Computed values

According to optB88-vdW//rev-vdW-DF2, the elementary step RuCl(CO)₃* → RuCl(CO)₂* + CO* on the Ru/Si-terminated (110) surface of RuSi in the CsCl structure type (remark: this method puts whole depositions too far uphill) has a ΔE_rxn (species adsorbed separately) of -0.43 eV. At the PBE0-D3(BJ)//ωB97X-D3(BJ) level, the gas-phase ligand exchange MoCp2Cl2 + AlH3 → MoHCp2Cl + AlH2Cl (remark: not checked against measurements) shows a ΔH_rxn at 298 K of -120.4 kJ/mol. According to ωB97M-V/SMD//B3LYP-D4, the aqueous cleavage of the Si-H bond of Si(SiH3)3-H (a cluster model of silicon) by OH⁻ (3 further explicit waters, etchant at 1 mol/L, associative path) (remark: this method missed its lab check) has a Δ‡G at 25 °C (greatest increase from the reactants or any preceding local minimum) of 76.6 kJ/mol, a common logarithm of the transition-state theory (TST) rate per bond per second in 1 molar etchant at 25 °C of -0.6 and a log10 k_Eyring (second order, per bond, k in L mol⁻¹ s⁻¹, dilute limit, 25 °C) of -0.6. At the r2SCAN+rVV10//rev-vdW-DF2 level, the reaction SiF2I2* → SiF2I* + I* on Si-terminated tetragonal WSi2(112) (remark: the same calculation in rev-vdW-DF2 missed its lab check) shows an Ea from the adsorbed reactant of 0.25 eV and an Ea,app (from the gas-phase reactant) of -0.32 eV. According to binary-encounter-Bethe (BEB) theory on Hartree-Fock orbitals with an ωB97M-V threshold, gaseous SbHBr2 (name: dibromohydridoantimony) (remark: not checked against measurements) has a Maxwellian EII rate coefficient at kT_e = 2 eV of 4.3e-16 m³/s, a Maxwellian EII rate coefficient at kT_e = 3 eV of 3.5e-15 m³/s, a Maxwellian EII rate coefficient at kT_e = 5 eV of 2.2e-14 m³/s and a Maxwellian EII rate coefficient at kT_e = 10 eV of 1e-13 m³/s. According to ωB97X-D3(BJ), the initial complex formed between MoO₂I₂ and SiF₂ in the gas phase en route to the insertion product MoO₂(SiF₂I)I (singlet) has a d(Mo–I) for the bond broken by the reaction of 2.55 Å, a Mayer bond index of the Mo-I bond that the reaction cleaves of 1.24, a distance between the Mo and Si atoms that become bonded in the reaction of 3.14 Å, a MBO of the Mo–Si bond that forms in the reaction of 0.13, a distance between the Si and I atoms that become bonded in the reaction of 4.27 Å and a MBO of the Si–I bond that forms in the reaction of 0.00. According to HSE06, S on Si's site in 4H-SiC [P63mc] (on the quasi-cubic site of Si, net spin 1 μB at charge -1 and 0 μB at charge -2) (remark: such values missed their lab check) has a reorganization energy in charge state -1, from the optimized geometry of charge state -2 of 0.46 eV, a HR factor, q = -1, starting at the q = -2 geometry of 11, an effective phonon energy at charge -1, -1/-2 configuration coordinate of 38 meV, a reorganization energy in charge state -2, from the optimized geometry of charge state -1 of 0.45 eV, a HR factor, q = -2, starting at the q = -1 geometry of 8.4 and an effective phonon energy at charge -2, -1/-2 configuration coordinate of 47 meV. At the r2SCAN level, an O atom (bonded to 1 In and 3 Zn; 2.99 Å from the defect) at interstitial H (charge +1; as a hydroxyl; nearest metals In at 2.5 Å, Zn at 2.5 Å, Zn at 2.5 Å, Zn at 2.7 Å and In at 2.8 Å) in a-InGaZnO (In:Ga:Zn = 1:1:4) (remark: such values missed their lab check; a learned potential made the glass; includes a lasting rearrangement of the glass) shows a ¹⁷O quadrupole coupling constant (C_Q) of -1.67 MHz and an asymmetry parameter η of the electric field gradient tensor of 0.75. According to ωB97X-D3(BJ), the reactant complex of the gas-phase oxidative addition Ir(MeCp) + SiH2Cl2 → IrH(SiHCl2)(MeCp) (triplet) has a S − ΣS(free reactants) at 298 K, 1 bar of -162.4 J/(mol K), a length of the additional Ir-Cl bond between the two reactants of 2.39 Å, a Mayer bond order for the additional inter-reactant Ir-Cl bond of 0.47, a sum of Hirshfeld atomic charges Σq over the fragment from reactant 1 of 0.08 e and a net unpaired spin population on the atoms from the first reactant of 1.53. At the PBEsol on r2SCAN+rVV10 geometries level, polar orthorhombic Pca2₁ HfO₂ with Y on an Hf site paired with a vacant O site at the 180° domain wall on (100) (with the tetragonal pattern reversed and the polar layers in register, charge +1, defect at (0, 0, 0) and (-0.25, -0.25, 0.25) of the non-polar parent's cell, 3-fold O site, one defect per 51 Å² of wall, wall moving with oxygen crossing the cation plane) (remark: not checked against measurements) shows a domain-wall motion barrier without the defect, for the same wall area of 0.103 eV. At the HSE06 level, the point defect Tiᵢ in monoclinic HfO₂ (charge +1, spin 1/2, about Ci symmetry, nucleus: Ti with 6 O at 2.02 to 2.52 Å and 2 Hf at 2.51 Å, part of the defect and with the most spin) (remark: transition-metal guests' couplings missed their lab check; much of the isotropic part may be the PAW potential's error; the orbital term is left out, and may be large) shows a smallest-magnitude principal value of the ⁴⁷Ti hyperfine tensor of 10.0 MHz, a ⁴⁷Ti principal hyperfine coupling constant (intermediate in magnitude) of -11.7 MHz, a principal titanium-47 hyperfine parameter of greatest magnitude of 16.8 MHz and a core correction A1c to the isotropic ⁴⁷Ti HFCC of 38.0 MHz. According to ωB97M(2)//PBE0-D3(BJ), the gas-phase reaction BH2OC(CF3)(CHC(CF3)(O)) → BOC(CF3)(CHC(CF3)(O)) + H2 (remark: not checked against measurements) has an enthalpy of reaction at 298 K of 224.1 kJ/mol.